DFT results

Calculations on the band of the O-H stretch of hydrogen-bonded OH bonded to two Al (one mode per cell) at the reacting site before the step O-H* + Hf(OMe)4 → O-Hf(OMe)3* + MeOH on hydroxyl-covered (0001) face of alpha-Al2O3 with 15.3 bridged OH groups/nm² (lateral cell size 1.4 nm²) with GGA-PBEsol (remark: not checked against measurements; rough, from few k-points) yield a total in-plane IR intensity per cell (both components added) of 710 km/mol.